* a-In-Ga-O (cation ratio In:Ga = 2:1), In atom (bonded to 6 O and 1 H; to 6 O without the defect; 1.89 Å from the defect) at an O vacancy holding one H (charge -1; as H on metal; the missing O was bonded to 2 In and 1 Ga; nearest metals Ga at 1.9 Å, In at 2.1 Å, In at 2.3 Å, In at 3.2 Å and Ga at 3.3 Å): LAK on r²SCAN geometries (remark: such values missed their lab check, which had only other elements; a learned potential made the glass; metals trap two of the electrons, and in HSE06 such forms are almost never as stable as charge +1) quadrupole coupling C_Q of ¹¹⁵In 183 MHz
* a-In-Zn-O (cation ratio In:Zn = 5:1), In atom (bonded to 5 O at 2.06 to 2.29 Å), defect-free quenched configuration #5: r2SCAN (remark: such values missed their lab check, which had only other elements; a learned potential made the glass) quadrupole coupling C_Q of ¹¹⁵In 235 MHz, field-gradient asymmetry η 0.38